DFT results

r²SCAN gives Ca5Al2 (space group R-3m) a B0 of 29 GPa.
r²SCAN gives AgZnGaTe3 (space group C2221) a B0 of 47 GPa.
r²SCAN gives Ho2Hf2O7 (space group Fd-3m) a B0 of 187 GPa.
r2SCAN+rVV10 gives Y3CuGeSe7 (space group P6_3) a B0 of 61 GPa.
r²SCAN gives ZrSn4O10 (space group P-1) a B0 of 208 GPa.
r²SCAN predicts that A-site-ordered perovskite TmCu3Mn4O12 has a B0 of 234 GPa.
r²SCAN predicts that YPt5Al2 (space group I4/mmm) has a B0 of 190 GPa.
r²SCAN predicts that Rh5Pt2 (space group I4/mmm) has a B0 of 280 GPa.
r²SCAN gives Be2SiO4 (space group R-3) a B0 of 191 GPa. When it is measured, the bulk modulus is 212.8 GPa (phenacite, single crystal, 298 K, adiabatic).
r²SCAN predicts that SrPbO2 (space group P2_1/m) has a B0 of 22 GPa.
r2SCAN+rVV10 gives Ga2Al2SnSb2Se (space group Fmm2) a B0 of 53 GPa.
r²SCAN gives Tl2MgF4 (space group I4/mmm) a B0 of 44 GPa.
r²SCAN gives K2HgSnTe4 (space group I-42m) a B0 of 18 GPa.
r²SCAN gives Ga2AlAsTe3 (space group P1) a B0 of 38 GPa.
r²SCAN gives Mg4TiN4 (space group Cmcm) a B0 of 138 GPa.
r²SCAN predicts that HgP (space group Pa-3) has a B0 of 62 GPa.
r²SCAN predicts that BiTiNbO6 (space group Pna2_1) has a B0 of 137 GPa.
r²SCAN gives SrSiN2 (space group P2_1/c) a B0 of 110 GPa.
r2SCAN+rVV10 gives LiBa2Al(CN2)4 (space group P2_12_12_1) a B0 of 50 GPa.
PBEsol predicts that YTiNi (space group P4/nmm) has a B0 of 97 GPa.
r²SCAN gives Mg5VN5 (space group Pbcm) a B0 of 129 GPa.
r²SCAN predicts that YScSe3 (space group Cmcm) has a B0 of 75 GPa.
r²SCAN predicts that Sr2EuCu3O7 (space group Pmmm) has a B0 of 137 GPa.
r²SCAN gives Ba6PtAg (space group P-31c) a B0 of 13 GPa.
r²SCAN gives GdScS3 (space group Pnma) a B0 of 80 GPa.
r²SCAN predicts that VMo2Re (space group Immm) has a B0 of 284 GPa.
r²SCAN predicts that Mg3SeS2 (space group P-3m1) has a B0 of 75 GPa.
r²SCAN predicts that RbSeO2F (space group Pnma) has a B0 of 16 GPa.
r2SCAN+rVV10 predicts that AgGe2Te3 (space group Immm) has a B0 of 61 GPa.
r²SCAN gives TiNiP2 (space group P6_3/mmc) a B0 of 163 GPa.
r2SCAN+rVV10 predicts that SrRhBi (space group Pnma) has a B0 of 68 GPa.
r²SCAN predicts that In2GeTe (space group I-42d) has a B0 of 43 GPa.